formula	space group	case	method	result
Co(BF4)2	C2/c	-	r²SCAN+U+rVV10	magnetic moment 0.27 μB/atom
CsNaMg2Sb2	P4mm	-	r²SCAN+rVV10	E_f -0.66 eV per atom
Ni12PtSb3 (nickel platinum antimonide)	P4/mmm	Mössbauer signal from 121Sb nuclei	r²SCAN	site-averaged isomer shift δIS (rel. to InSb) 3.06 mm/s
Pd3Pt4Sb (palladium platinum antimonide)	I4/mmm	-	r²SCAN	stiffness matrix element C11 238 GPa; stiffness matrix element C12 198 GPa; stiffness matrix element C13 194 GPa; stiffness matrix element C33 244 GPa; stiffness matrix element C44 69.0 GPa; stiffness matrix element C66 50.8 GPa
Ag2ZnAlF7	Imma	-	r²SCAN	r2SCAN gap without SOC 2.26 eV
GaCrSe3 (gallium chromium selenide)	Pnma	-	r²SCAN	selenium 4p band centre (filled states only, valence band top at zero) -2.46 eV
O5 Si1 Ti1 Zn1	Cc	-	r²SCAN	stiffness matrix element C44 53.2 GPa; stiffness matrix element C55 69.6 GPa; stiffness matrix element C66 83.0 GPa; stiffness matrix element C15 15.7 GPa; stiffness matrix element C25 -8.2 GPa; stiffness matrix element C35 -10.1 GPa
Zn-Sn compound Zn2Sn	Imm2	-	r²SCAN	wavelength of the reflectance dip 580 nm; reflectance at the local minimum of the reflection spectrum 74 %